Task: estimate the r²SCAN+U result for Ni7Fe22O40 in P-1.
Answer: maximum atomic magnetic moment μ_max 3.96 μB, saturation magnetization 0.38 T and energy gain of the FM state over the most stable alternative spin configuration -227 meV per magnetic atom

Q: What does r²SCAN+rVV10 give for CrFe₃As₃ in No. 12?
A: The volume per atom is 15.1 Å³ per atom.

Task: estimate the r2SCAN result for CuHg(SeO₃)₂ in No. 14.
Answer: formation energy from the elements -0.75 eV/atom

Task: estimate the r2SCAN result for NbMn₂Ga₅ in No. 123.
Answer: magnetic moment 0.77 μB/atom

Q: What does r2SCAN give for Mn₂Co₅Be in No. 38?
A: The compression modulus is 157 GPa.

Task: estimate the r2SCAN result for Ta₃Cr in No. 223.
Answer: volume per atom 17.1 Å³ per atom

Task: estimate the r²SCAN+rVV10 result for MgSb₄Te₄ in No. 160.
Answer: volume per atom 32.3 Å³ per atom

Task: estimate the r2SCAN result for CoGaAl₂ in No. 194.
Answer: calculated band gap 0.00 eV

Task: estimate the r2SCAN result for the (100) surface of Mn2CuGa in I4/mmm.
Answer: vacuum work function 4.38 eV

Task: estimate the r²SCAN+rVV10 result for Mg₂Ti₂Se₅ in No. 12.
Answer: calculated band gap 0.00 eV

Task: estimate the r2SCAN result for U₂NiIr₃ in No. 194.
Answer: maximum atomic magnetic moment μ_max 1.88 μB, saturation magnetization 0.42 T, modulus of the electron spin polarization P(EF) 25 % and energy gain of the FM state over the most stable alternative spin configuration 31 meV per magnetic atom

Task: estimate the r2SCAN result for the (10-10) surface of Y2PtAs2 in P63/mmc.
Answer: vacuum work function 3.93 eV

Task: estimate the r²SCAN+rVV10 result for Bi3GaSe6 in Pm.
Answer: calculated Eg^dir 1.03 eV

Q: What does r²SCAN+rVV10 give for AuScTe₃ in No. 11?
A: The volume per atom is 29.0 Å³ per atom.

Task: estimate the r2SCAN result for Y₂CoTi₂N₅ in No. 12.
Answer: formation energy from the elements -1.57 eV/atom

Task: estimate the r2SCAN result for YInW₂N₆ in No. 157 (remark: the magnetic order is undecided).
Answer: magnetic moment 0.03 μB/atom

Task: estimate the HSE06 fit to orders result for CaMn₃O₄ in No. 31 (transition: Néel).
Answer: Curie-Weiss temperature from HSE06 energy mapping -758 K

Task: estimate the r²SCAN+rVV10 result for ordered Bi₂Te₀.₅S₂.₅ in No. 14.
Answer: theoretical density 6.69 g cm⁻³, formation energy with respect to competing phases 25 meV/atom and atomisation energy per atom 3.21 eV/atom

Q: What does r²SCAN+U give for MnTi₂GeO₆ in No. 148?
A: The formation energy from the elements is -2.65 eV/atom.

Q: What does r2SCAN give for ordered Mg₀.₈Hg₀.₂O in No. 166?
A: The theoretical density is 5.86 g cm⁻³, the formation energy with respect to competing phases is 24 meV/atom and the atomisation energy per atom is 4.59 eV/atom.

Q: What does r2SCAN give for Y₃ScP₄ in No. 166?
A: The theoretical density is 4.13 g cm⁻³, the formation energy with respect to competing phases is 18 meV/atom, the atomisation energy per atom is 5.55 eV/atom and the density of states at the Fermi level is 0.08 per eV per atom.

Task: estimate the r²SCAN+U+rVV10 result for V₃O₇ in No. 11 (remark: the magnetic order is undecided).
Answer: maximum atomic magnetic moment μ_max 0.49 μB, saturation magnetization 0.09 T, modulus of the electron spin polarization P(EF) 100 % and energy gain of the FM state over the most stable alternative spin configuration 0.0 meV per magnetic atom

Q: What does r2SCAN give for ZnScO₂ in No. 14?
A: The theoretical density is 4.73 g cm⁻³, the formation energy with respect to competing phases is 83 meV/atom, the atomisation energy per atom is 5.53 eV/atom and the density of states at the Fermi level is 0.02 per eV per atom.

Task: estimate the r2SCAN result for Mo9Mn3C4 in P63/mmc.
Answer: volume per atom 13.2 Å³ per atom

Q: What does r²SCAN+rVV10 give for Sr₃As₄O₁₂I₂ in No. 147?
A: The magnetic moment is 0.00 μB/atom.

Task: estimate the r2SCAN result for Sc₃Fe₂ in No. 213.
Answer: volume per atom 18.5 Å³ per atom

Q: What does r2SCAN give for CaVC in No. 1?
A: The density of states at the Fermi level is 0.51 per eV per atom.

Q: What does r²SCAN+U give for TlFeO₂ in No. 4?
A: The magnetic moment is 0.00 μB/atom.

Q: What does r²SCAN+rVV10 give for C₁₉N in No. 2?
A: The compression modulus is 167 GPa.

Q: What does vdW-DF-cx give for Si₃PCl in No. 31?
A: The volume per atom is 22.2 Å³ per atom.

Task: estimate the r²SCAN+rVV10 result for Hf₂PNSe in No. 164.
Answer: volume per atom 17.6 Å³ per atom

Q: What does r²SCAN+rVV10 give for Zr₃NbFe₈ in No. 115?
A: The magnetic moment is 1.22 μB/atom.